Calculated properties

Calculations on the band of the Mo-Cl stretch of Cl bonded to Mo (mixed with the Mo-S stretch of SH bonded to Mo; one mode per cell) at the reacting site after the step O-MoOCl3* + H2S → O-MoOCl2(SH)* + HCl (earlier: MoOCl4 binds at O-H and loses Cl as HCl) on alpha-cristobalite SiO2 (101) surface carrying 4.9 × 10¹⁴ single silanols/cm² (computational cell 1.6 nm² in area) with r2SCAN+rVV10 (remark: not checked against measurements; the product may have lower forms; less sure, as it couples to atoms that were held) yield an infrared intensity (per cell, field normal to the surface) of 0.4 km/mol.